Crystal; Symmetry; System; Theory; Result
In2AlN2As; Imm2; germanium replacing indium, 1 in 10; HSE06; substitution energy 1.20 eV
Ca2MnAlO5; Cm; -; vdW-DF-cx; "density of states within about 0.4 eV of the Fermi level 0.087 states/eV per atom; spin polarisation near the Fermi level 81.61 %; largest spin moment on one atom 3.491 μB"
Nb2Fe3Co; R-3m; manganese replacing cobalt, 1 in 4; GGA-PBEsol; substitution energy 0.10 eV
TiPt7 (100); I4/mmm; 9.7 Å film; GGA-PBEsol; density of states within about 0.2 eV of the Fermi level 0.870 states/eV per atom
ZrPtS2Se2; P-3m1; arsenic replacing selenium, 1 in 8; r²SCAN+D3(BJ); "lattice constant a 3.695 Å; lattice constant c 11.19 Å; mean distance from the doped site to its 3 nearest neighbours 2.458 Å; change in volume per atom -1.255 %"
Ta6MnFeIr8; Immm; -; OFR2; net moment 0.22 μB/atom
Co4Pd; P-3m1; -; MEAM (force field); "elastic constant C44 89.77 GPa; Poisson's ratio (Hill average) 0.315; longitudinal speed of sound in a polycrystal 5.992 km/s; transverse speed of sound in a polycrystal 3.114 km/s; elastic Debye temperature 454.0 K"
NaRhS2; P-3m1; (10-10) surface, 9.3 Å film; HSE12s; ionization energy 5.66 eV
Ti5Te (100); Cmmm; 4.0 Å film; LDA; density of states within about 0.2 eV of the Fermi level 1.675 states/eV per atom
CaHOF; Pmn21; (100) surface, 7.0 Å film; HLE16; electron affinity 1.55 eV
Sr2Zn2As3; C2/m; gallium replacing zinc (site 1 of 2), 1 in 12; GGA-PBEsol; substitution energy 0.38 eV
B7P2As3Sb2; R3m; Ge substituting for P (site 1 of 2), 1 in 6; PET-OMAD-S (machine-learned potential); substitution energy 1.26 eV